MeOH adsorbed on bare bixbyite In2O3(111), associative (non-dissociative) adsorption at 0.56 nm⁻² by r2SCAN+rVV10 -> net Bader charge of the adsorbate 0.01 e, vacuum level shift upon adsorption -0.31 eV
Cl occupying a Ru site at the coincidence-site-lattice Σ7 (321)[-111] symmetric tilt boundary in CsCl-type RuAl, solute coverage of one atom per 1.00 nm² by RPBE (remark: not checked against measurements) -> segregation energy at the most stable site, relative to a substitutional site in bulk RuAl (negative = favorable segregation) -1.56 eV
gas-phase ion-pair formation e⁻ + allyl → C2H3⁺ + CH2⁻ + e⁻, parent molecule: allyl radical by B2GP-PLYP-D3(BJ)//ωB97X-D3(BJ) (remark: not checked against measurements) -> thermodynamic energy threshold E_thr at 0 K 13.28 eV
methylated amorphous SiO2 (a model of SiOCH), with 2.8 Si-CH3 and 1.4 OH per nm², RuO4 adsorbed on a full inhibitor layer of (dimethylamino)dimethyl(octyl)silane (bound by SiMe2(nOct)(NMe2) + H* → SiC10H23* + C2H7N; 0.7 per nm²), 1.45 nm² cell, gas at 10 Pa by transition-state theory on rev-vdW-DF2//r2SCAN+rVV10 (remark: not checked against measurements; one patch of a glass that a learned potential made; the slab may have a lower form; with estimated vibrations) -> log10 of the equilibrium site occupancy (fraction of sites) by the intact molecule at 250 °C, neglecting reactions -8.9
elementary step *Si2H6 + *F → *SiH3SiH2 + *HF on the Si-terminated RhSi(011) surface (MnP structure, b < a < c) by r2SCAN+rVV10//rev-vdW-DF2 (remark: the same calculation in rev-vdW-DF2 missed its lab check; the barrier may be far too high, as the path may not begin at the reactant's lowest pose; probably too high; only an estimate, as no saddle converged) -> activation energy relative to the separately adsorbed reactants 1.18 eV
monoclinic InGaZnO4 (P2/m), missing gallium atom complexed with interstitial hydrogen (V_Ga–H_i), Ga and Zn ordered in rows, charge -2, atom: O with 1 Ga at 1.81 Å and 2 Zn at 1.90 to 2.02 Å, 2.1 Å from the defect by HSE06 ΔSCF on r2SCAN geometries (remark: such values missed their lab check) -> oxygen 1s core-electron binding energy minus its value at the same site in the defect-free lattice -1.83 eV, O 1s core-level binding energy shift relative to the average over O sites in the perfect crystal -1.56 eV
NiAl(110) with 6.5 Cl per nm² on the terrace, etch step *AlCl + *Cl → AlCl2(g) (the Al is an adatom, and takes Cl from the terrace), simulation cell with a 0.92 nm² cross-section parallel to the surface by r2SCAN+rVV10 (remark: not checked against measurements) -> activation barrier 0.11 eV, reverse activation barrier relative to the adsorbed products 0.24 eV
[Co(C2H6O7P2)(H2O)4] species in an aqueous medium, octahedral, quartet, ligand bound by 2 phosphoryl O, protonated at alcohol O and phosphoryl O ×2; ligand, in any protonation state: 1-hydroxyethane-1,1-diphosphonate by ωB97M-V/SMD//B3LYP-D4 with no outer waters -> lowest Wiberg bond order from Co to the ligand's phosphoryl O 0.17, highest Wiberg bond order from Co to the ligand's phosphoryl O 0.18, minimum Co–water Wiberg bond order 0.15, highest Wiberg bond index (WBI) between Co and a coordinated water molecule 0.16
cleavage of hydrogen from surface-bound WO(OH), with WO2 and H both staying adsorbed, on tetragonal WSi2(112) terminated by silicon by optB88-vdW//rev-vdW-DF2 (remark: the same calculation in rev-vdW-DF2 missed its lab check) -> activation energy from the adsorbed reactant 0.86 eV
H at the Σ9 (221)[1-10] symmetric tilt grain boundary in fcc Cu, one solute atom per 0.77 nm² by DFT-r2SCAN (remark: only its sign was checked against measurements) -> change in ideal work of separation per segregant atom, Rice-Wang thermodynamic model, segregant at its most favourable site on either fracture surface (negative if embrittling) -0.61 eV, work of separation with solute minus that without, per area (solute at the most stable site of either fracture surface) -0.13 J/m²
cubic CdS (F-43m), erbium replacing cadmium (Er_Cd) by DD-RSH-CAM + a hydrogenic model with r2SCAN's band mass (remark: this method missed its lab check; 4f levels left out) -> (+/0) thermodynamic transition level above the valence band edge 2.65 eV, (+/0) thermodynamic transition level below the conduction band edge 0.03 eV
CCHCHCHC* → CHCHCHC* + C* on Rh(111) by harmonic transition-state theory on RPBE//rev-vdW-DF2 -> log10 kf(200 °C) in s⁻¹ -5.2, log10 kf(300 °C) in s⁻¹ -2.0, log10 kf(400 °C) in s⁻¹ 0.2, log10(k_rev/s⁻¹) at 300 °C, per site at unit coverages 4.3
hexagonal TaSi2 (P6222), interstitial gold (Au_i) by PBEsol on r2SCAN geometries (remark: not checked against measurements) -> dissolution energy of Au, referenced to bulk Au 4.64 eV
sphalerite ZnSe, interstitial hydrogen (H_i), charge +1, C3v symmetry, local vibrational mode: the 2nd highest of 2, a bend or wag of H across its bond to Se, 2-fold degenerate by RPBE at r2SCAN's lattice -> harmonic vibrational frequency (64-site supercell, single k-point) 412 cm^-1
H-terminated Si(001)-(2×1), reaction H(g) + H* → H2(g) (abstraction by a radical) at a surface Si atom, cell cross-section 2.36 nm² parallel to the surface by ωB97M-V//r2SCAN+rVV10 (remark: not checked against measurements) -> energy of reaction between isolated reactants and isolated products -0.99 eV, reaction energy excluding product desorption (separated reactants to adsorbed products) -1.02 eV, E_des of the gaseous product 0.03 eV
CH3CH2OH* + Cl* → CH3CH2O* + HCl* step on the (111) surface of Ni by optB88-vdW//rev-vdW-DF2 (remark: not checked against measurements) -> ΔE_rxn (species adsorbed separately) 1.02 eV